DFT results

According to r2SCAN + Landauer transport, the fcc Cu Σ5(001) twist GB with Co solute (substituting for Cu, 3.13 solute atoms per nm²) (remark: this method missed its lab check on pure metals' clean boundaries; the functionals differ widely on the added resistance; what a magnetic solute adds depends strongly on the functional; may not be converged) has a RA of the spin-up channel alone of 0.316 fΩ m² and a spin-down resistance-area product of 0.405 fΩ m².
According to PBEsol + Landauer transport, Mn at the Σ9 (114)[1-10] symmetric tilt grain boundary in fcc Rh (substituting for Rh, 0.82 solute atoms per nm²) (remark: the same calculation in r2SCAN missed its lab check on pure metals' clean boundaries; what a magnetic solute adds depends strongly on the functional; may not be converged) has a RA of the spin-up channel alone of 0.903 fΩ m² and a spin-down resistance-area product of 0.923 fΩ m².